Computed values

Compound	Case	Theory	Result
first intermediate in the aqueous cleavage of the Ga-O bond of Ga(OH)2(H2O)-OSi(OH)3 (a cluster model of a silicate of Ga) by HF with H3O⁺	3 further explicit waters, etchant at 1 mol/L, its parts already together, a path on which the metal first binds the new group; at this point: with the bond whole and a new group other than water on the metal	B3LYP-D4/C-PCM	Ga–O(leaving group) distance 1.833 Å; length of the new Ga-F bond 1.816 Å; bond angle between the newly attached and departing groups 126 °
gaseous GaOI⁺	doublet, cation of: iodooxogallium	ωB97X-D3(BJ)	d(Ga–O) 1.761 Å; d(Ga–I) 2.332 Å; I–Ga–O valence angle 180 °